Simulation summary

compound	space group	theory	E_f [eV per atom]
trigonal Al2Cu3NiHf2	#156	DFT (PBEsol)	-0.43